Simulation summary

r2SCAN meta-GGA gives HfZr₂PdCu₂Al₃ (Amm2, no. 38) a real part of the dielectric constant at a wavelength of 633 nm of 1.2 and an imaginary part of the relative permittivity at 633 nm of 21.